Computed values

Ba1 Ni1 O2 (100) surface in Cmcm, No. 63, 8.4 Å thin film / DFT-PBEsol / E$_{surf}$: 1.21 J m-2